Q: What does PBEsol give for a (100)-oriented orthorhombic RhCo5Ni2 surface [Pmmn] (6.0 Å thick)?
A: The magnetic moment is 1.39 μB per atom.

Task: estimate the r2SCAN result for monoclinic MnRu3Ga2 [P2/m].
Answer: magnetic moment 0.42 μB per atom

Task: estimate the HSE06 result for a (110) film of HfTa2Mn3 (about 9 Å thick, with Fe for the outermost Mn).
Answer: magnetic moment 0.34 μB per atom

Task: estimate the PBEsol result for a (11-20)-oriented trigonal IrCo4Ag3 surface [P3m1] (4.0 Å thick).
Answer: magnetic moment 0.97 μB per atom

Task: estimate the PBEsol result for tetragonal VCo2Ge [I4/mmm].
Answer: magnetic moment 0.70 μB per atom

Q: What does TPSS give for monoclinic Pt2Co4NiAl7 [Pm]?
A: The magnetic moment is 0.22 μB per atom.

Task: estimate the PBEsol result for tetragonal Cd4MnS4Se [I-4].
Answer: magnetic moment 0.50 μB per atom

Task: estimate the LDA+U result for a (100)-oriented tetragonal TiVO4 surface [I4_1md] (9.7 Å thick).
Answer: magnetic moment 0.17 μB per atom